crystal  case  theory  mean length of the Si-Si bonds anchoring it to the surface, before the kick [angstrom]  pre-recoil Si–Ge bond distance between the kicked species and the surface [angstrom]  pre-recoil O–Si bond distance between the kicked species and the surface [angstrom]  length of the group's internal Si-O bond before the kick [angstrom]  Q_Bader(group) before recoil [e]
2×1 reconstructed Si0.5Ge0.5(100) surface, each dimer atom bearing one H, with O added at a density of 6.5 per square nanometre  recoil ejection of SiO from the surface, kick along the outward normal to the group SiO as a whole with ligands that it shared with its neighbours, which has 2 Si-Si, 1 Si-Ge and 1 O-Si bonds to the surface and whose Si lies 3.56 Å below the highest atom, 1.22 nm² cell at 0 K  r²SCAN  2.34  2.40  1.64  1.65  -0.72